Calculations on Cr substituting for Fe (site 4 of 4) in Fe4PtPd2Ni3 in P4mm (25% Cr) with BLYP yield a DOS within ~0.4 eV of EF of 1.043 states/eV per atom, a spin polarisation of the electronic states near the Fermi level of -29.51 %, a total magnetic moment per cell of 10.54 μ_B and a maximum spin magnetic moment on a single atom of 2.890 μ_B.
Calculations on Ru-site Sb (Sb_Ru) in B2 ruthenium monoaluminide in Pm-3m, #221 (1 in 16) with mBEEF yield a DOS within ~0.4 eV of EF of 0.547 states/eV per atom.
With GAM, we obtain for platinum sesquisulfide (Pt2S3) in C2/m, #12 a DOS within ~0.4 eV of EF of 0.241 states/eV per atom.
With GGA-PBEsol, we obtain for a neutral Ti antisite on the Ni site (Ti_Ni) in Hf2TiNi4Ge4 in Immm, #71 (33-atom cell) a DOS within ~0.4 eV of EF of 0.553 states/eV per atom.
With r2SCAN+rVV10, we obtain for Ni-site Ir (Ir_Ni) in Ni2In3 in P-3m1, #164 (1 in 12) a DOS within ~0.4 eV of EF of 0.339 states/eV per atom.
Calculations on SrPd2As2P2 in Immm, #71 with GGA-PBEsol yield a DOS within ~0.4 eV of EF of 0.287 states/eV per atom, a polycrystalline shear modulus in the Voigt-Reuss-Hill approximation of 22.23 GPa, a Young's modulus (Voigt–Reuss–Hill average) of 61.64 GPa, a highest zone-center phonon frequency of the computed cell of 418.9 cm^-1, a ν_VRH of 0.386 and a longitudinal wave velocity of the polycrystalline aggregate of 4.532 km/s.
Calculations on La-site Hf (Hf_La) (14-fold site) in La2Pd3NiGa2 in P3m1, #156 (1 in 8) with optB88-vdW yield a DOS within ~0.4 eV of EF of 0.588 states/eV per atom.
With r²SCAN, we obtain for Ta5Ru6Pt in C2/m, #12 a DOS within ~0.4 eV of EF of 0.539 states/eV per atom.
Calculations on a neutral S vacancy defect (Vac_S) (site 6 of 7) in ZrMo3S7Te in P3m1, #156 (36-atom cell) with r2SCAN+D3(BJ) yield a DOS within ~0.4 eV of EF of 0.259 states/eV per atom.
Calculations on Ca3Ag4Al7 in P-1, #2 with HSE03 yield a DOS within ~0.4 eV of EF of 0.330 states/eV per atom.
With BEEF-vdW, we obtain for Ti5Cu2Al3 in P-1, #2 a DOS within ~0.4 eV of EF of 0.945 states/eV per atom.
With r2SCAN+rVV10, we obtain for 1T-platinum(IV) selenide a DOS within ~0.4 eV of EF of 0.205 states/eV per atom.